Computed values

Formula; Space group; Theory; Result
CaNb2S6; P-1; r²SCAN; magnetic moment 0.00 μ_B/atom
MgZn4Te4Se; #160; HSE06+D3; V/N 27.2 Å³/atom
Ti5AlSb2; #140; r²SCAN; "shear modulus 72 GPa; Young's modulus 182 GPa"
VPdSb2; P-3m1; r2SCAN+rVV10; compression modulus 101 GPa